V3B3C (space group No. 63), (001) slab, t_film = 4.4 Å by HSEsol (remark: doubtful: it includes the strain energy of another functional's geometry) -> surface energy per unit area 4.02 J/m^2
Sc4In2O (space group No. 139), (001) slab, t_film = 15.1 Å by r2SCAN -> surface energy per unit area 0.78 J/m^2
K2CdCl4 (space group No. 12), (100) slab, t_film = 5.7 Å by MACE-MPA-0 (machine-learned potential) -> surface energy per unit area 0.25 J/m^2
Sc2Au2Zn3 (space group No. 12), (100) slab, t_film = 4.4 Å by HSE06 (remark: doubtful: it includes the strain energy of another functional's geometry) -> surface energy per unit area 1.31 J/m^2